Task: estimate the r²SCAN+D3(BJ) result for TaW3S4Se4 [Imm2] (-1.6% biaxial strain in the (010) plane).
Answer: maximum first-shell bond length around sulfur 2.420 angstrom and strain component in the direction normal to (010) 0.588 %

Q: What does HSE06+D3 give for C13H6S12 [P-1]?
A: The maximum first-shell bond length around sulfur is 1.827 angstrom.

Task: estimate the r²SCAN+D3(BJ) result for Hf1 Nb2 S8 Ta1 [C2/m] (+3% biaxial strain in the (100) plane).
Answer: maximum first-shell bond length around sulfur 2.584 angstrom and strain component in the direction normal to (100) -1.459 %

Task: estimate the hybrid DFT (HSE06) result for Ge1 Hg1 Li2 S2 Se2 [Fmm2] (-2% biaxial strain in the (001) plane).
Answer: maximum first-shell bond length around sulfur 2.586 angstrom and strain component in the direction normal to (001) 2.390 %

Task: estimate the DFT (r2SCAN) result for Mg4 S1 Se2 Te1 [C222] (+0.8% uniaxial strain along [001]).
Answer: maximum first-shell bond length around sulfur 2.476 angstrom and strain averaged over the two transverse directions -0.322 %

Task: estimate the DFT (r2SCAN) result for Ge4 S1 Se1 Sn4 Te6 [P-1].
Answer: maximum first-shell bond length around sulfur 3.165 angstrom

Q: What does DFT (r2SCAN) give for monoclinic AgSbS2 [C2/c] (-2.4% biaxial strain in the (100) plane)?
A: The maximum first-shell bond length around sulfur is 2.635 angstrom and the strain component in the direction normal to (100) is 2.626 %.

Task: estimate the hybrid DFT (HSE06) result for La3 S7 Ta1 [Cmcm] (+3% biaxial strain in the (001) plane).
Answer: maximum first-shell bond length around sulfur 2.914 angstrom and strain component in the direction normal to (001) -1.581 %

Q: What does hybrid DFT (HSE06) give for ordered PbS0.2Se0.8 [C2/m] (-1% biaxial strain in the (001) plane)?
A: The maximum first-shell bond length around sulfur is 3.020 angstrom and the strain component in the direction normal to (001) is 0.693 %.

Task: estimate the hybrid DFT (HSE06) result for Ag2 Cd1 S2 Se1 Sn1 Te1 [Cm] (+2.4% uniaxial strain along [010]).
Answer: maximum first-shell bond length around sulfur 2.635 angstrom and strain averaged over the two transverse directions -0.787 %

Task: estimate the DFT (r2SCAN) result for ordered Zr2Te2.5S0.5 [C2/m] (+1.5% biaxial strain in the (010) plane).
Answer: maximum first-shell bond length around sulfur 2.599 angstrom and strain component in the direction normal to (010) -0.656 %

Q: What does r²SCAN+D3(BJ) give for C4N5S3 [P-1] (-1% uniaxial strain along [010])?
A: The maximum first-shell bond length around sulfur is 1.725 angstrom.